Computed values

compound & symmetry & system & functional & remark & result \\
\hline
AlPt3Ca2Ge4 & P-4m2, No. 115 & neutral Pt monovacancy (8-fold site), calculated in a cell of 30 atoms & r²SCAN & - & density of states N(E) averaged over approximately EF ± 0.4 eV 0.376 states/eV per atom \\
Al7Nb6 & R-3m, No. 166 & Co atom occupying an Al lattice site (6-fold site), on 1 of 28 sublattice sites & r²SCAN & - & density of states N(E) averaged over approximately EF ± 0.4 eV 0.540 states/eV per atom \\
AlTi2 & Pnma, No. 62 & - & r2SCAN+D3(BJ) & - & density of states N(E) averaged over approximately EF ± 0.4 eV 0.869 states/eV per atom \\
In2AgYb & Cmcm, No. 63 & - & GGA-PBEsol & doubtful: two programs disagree under PBEsol & density of states N(E) averaged over approximately EF ± 0.4 eV 3.499 states/eV per atom \\
Ti3InS6 & R-3 & neutral Ti interstitial, 40-atom cell & GGA-PBEsol & - & density of states N(E) averaged over approximately EF ± 0.4 eV 0.465 states/eV per atom \\
TiNi2Al5 & I4/mmm & neutral C interstitial, 32-atom cell & v2-sregTM & - & density of states N(E) averaged over approximately EF ± 0.4 eV 0.320 states/eV per atom \\
WGe2 & I4/mmm, No. 139 & Pt atom occupying a W lattice site, on 1 of 9 sublattice sites & r²SCAN & - & density of states N(E) averaged over approximately EF ± 0.4 eV 0.245 states/eV per atom \\
Zn8LaCa3 & P3, No. 143 & - & DFT-LDA & - & density of states N(E) averaged over approximately EF ± 0.4 eV 0.518 states/eV per atom \\
CaAuAl & Pnma & neutral Ca vacancy, 24-atom cell & r²SCAN & - & density of states N(E) averaged over approximately EF ± 0.4 eV 0.411 states/eV per atom \\
Mn5B2Ge & I4/mcm, No. 140 & - & GGA-PBEsol & - & density of states N(E) averaged over approximately EF ± 0.4 eV 0.853 states/eV per atom; spin polarization near EF 21.50 %; largest atomic spin magnetic moment 1.580 μ_B \\
Al3AuPt2Zr3 & P31m, No. 157 & neutral Au-on-Zr antisite, calculated in a cell of 54 atoms & r2SCAN+SOC & - & density of states N(E) averaged over approximately EF ± 0.4 eV 0.487 states/eV per atom \\
CoAgCuCa2O2S2 & I-4m2, No. 119 & - & GGA-PBEsol & - & density of states N(E) averaged over approximately EF ± 0.4 eV 0.404 states/eV per atom; spin polarization near EF -74.51 %; enthalpy of mixing ΔH_mix from the I4/mmm end members Ca2Cu2CoO2S2 and Ca2Ag2CoO2S2 26.81 meV atom⁻¹ \\